DFT results

With r2SCAN meta-GGA, we obtain for LiTl3Mo2O8 (P6_3mc) a 11 component of the elastic stiffness tensor in Voigt notation of 61.6 GPa, a 12 component of the elastic stiffness tensor in Voigt notation of 33.8 GPa, a 13 component of the elastic stiffness tensor in Voigt notation of 23.2 GPa, a 33 component of the elastic stiffness tensor in Voigt notation of 45.6 GPa and a 44 component of the elastic stiffness tensor in Voigt notation of 4.4 GPa.
With r2SCAN meta-GGA, we obtain for SrZrSi2O7 (C2) a 44 component of the elastic stiffness tensor in Voigt notation of 84.8 GPa, a 55 component of the elastic stiffness tensor in Voigt notation of 92.8 GPa, a 66 component of the elastic stiffness tensor in Voigt notation of 52.5 GPa, a 15 component of the elastic stiffness tensor in Voigt notation of -12.7 GPa, a 25 component of the elastic stiffness tensor in Voigt notation of 45.2 GPa and a 35 component of the elastic stiffness tensor in Voigt notation of 20.8 GPa.
Calculations on indium(III) nitrate (In(NO3)3) (Cc) with r2SCAN meta-GGA yield a 44 component of the elastic stiffness tensor in Voigt notation of 15.6 GPa, a 55 component of the elastic stiffness tensor in Voigt notation of 13.4 GPa, a 66 component of the elastic stiffness tensor in Voigt notation of 10.4 GPa, a 15 component of the elastic stiffness tensor in Voigt notation of 2.1 GPa, a 25 component of the elastic stiffness tensor in Voigt notation of -8.0 GPa and a 35 component of the elastic stiffness tensor in Voigt notation of -0.5 GPa.
With r²SCAN+U+rVV10 and HSE06, we obtain for NH4V(NH3)O(PO4) (P21) a 11 component of the elastic stiffness tensor in Voigt notation of 66.8 GPa, a 12 component of the elastic stiffness tensor in Voigt notation of 37.0 GPa, a 13 component of the elastic stiffness tensor in Voigt notation of 37.7 GPa, a 22 component of the elastic stiffness tensor in Voigt notation of 90.0 GPa, a 23 component of the elastic stiffness tensor in Voigt notation of 30.4 GPa and a 33 component of the elastic stiffness tensor in Voigt notation of 61.8 GPa.
Calculations on SnNbO4 (Cm) with r2SCAN meta-GGA yield a 44 component of the elastic stiffness tensor in Voigt notation of 36.5 GPa, a 55 component of the elastic stiffness tensor in Voigt notation of 65.8 GPa, a 66 component of the elastic stiffness tensor in Voigt notation of 57.6 GPa, a 15 component of the elastic stiffness tensor in Voigt notation of -8.3 GPa, a 25 component of the elastic stiffness tensor in Voigt notation of -10.9 GPa and a 35 component of the elastic stiffness tensor in Voigt notation of -10.4 GPa.
With r2SCAN meta-GGA, we obtain for K3La(AsO4)2 (P2_1) a 11 component of the elastic stiffness tensor in Voigt notation of 73.0 GPa, a 12 component of the elastic stiffness tensor in Voigt notation of 25.5 GPa, a 13 component of the elastic stiffness tensor in Voigt notation of 30.1 GPa, a 22 component of the elastic stiffness tensor in Voigt notation of 91.0 GPa, a 23 component of the elastic stiffness tensor in Voigt notation of 34.4 GPa and a 33 component of the elastic stiffness tensor in Voigt notation of 114 GPa.
Calculations on Cu2Al2Te3Se (C2) with r²SCAN+rVV10 and r²SCAN yield a 46 component of the elastic stiffness tensor in Voigt notation of 0.2 GPa.
With PBEsol+U, we obtain for Ruddlesden-Popper bilayer calcium ruthenate a 46 component of the elastic stiffness tensor in Voigt notation of 2.8 GPa.